Computed values

InAl₂NP₂ (P3m1, no. 156) was studied in PET-MAD-S 1.6+D3(BJ) (machine-learned potential), where its lowest zone-centre optic mode frequency (negative when imaginary) equals 70.82 cm-1.

Within EAM (force field), Ni2Al5 (P63/mmc) (remark: doubtful: it relaxed to a cell whose proportions differ from the given one's by over 8%) is found to have a lowest zone-centre optic mode frequency (negative when imaginary) of 25.84 cm-1.

Ta₃C₂ (R3m, no. 160) was studied in PET-OMAD-S (machine-learned potential), where its lowest zone-centre optic mode frequency (negative when imaginary) equals 76.15 cm-1.

Within optB88-vdW, ZrHfN₂ (P4/mmm, no. 123) is found to have a lowest zone-centre optic mode frequency (negative when imaginary) of 165.3 cm-1.

LuHf₂Zr (Pmm2, no. 25) was studied in DFT (PBEsol), where its lowest zone-centre optic mode frequency (negative when imaginary) equals 69.12 cm-1.

A sheet of TlI (+0.5% biaxial strain in its plane) was studied in r2SCAN meta-GGA, where its lowest zone-centre optic mode frequency (negative when imaginary) equals 20.36 cm-1.

GaBP₂ (P3m1, no. 156) (-1% uniaxial strain along [0001]) was studied in DFT (PBE), where its lowest zone-centre optic mode frequency (negative when imaginary) equals 117.1 cm-1.

Within DFT-LDA, rock-salt NaCl (+2% uniaxial strain along [001]) (remark: doubtful) is found to have a lowest zone-centre optic mode frequency (negative when imaginary) of 170.0 cm-1.

Within r2SCAN meta-GGA, LiAgF₂ (R3̄m, no. 166) is found to have a lowest zone-centre optic mode frequency (negative when imaginary) of 81.72 cm-1, an average electronic part of the relative permittivity of 3.679, a directionally averaged long-wavelength refractive index of 1.918 and an extraordinary minus ordinary refractive index of -0.256.

SnZnS₂ (Cm, no. 8) was studied in MACE-MPA-0+D3(BJ) (machine-learned potential) (remark: doubtful: it relaxed to a cell whose proportions differ from the given one's by over 8%), where its lowest zone-centre optic mode frequency (negative when imaginary) equals 85.71 cm-1.

Within DFT (PBEsol), Na2Zn2CSe (P4mm) is found to have a lowest zone-centre optic mode frequency (negative when imaginary) of 65.08 cm-1.

Ta2WNbP4 (P3m1) was studied in SevenNet-l3i5 (machine-learned potential), where its lowest zone-centre optic mode frequency (negative when imaginary) equals 86.64 cm-1.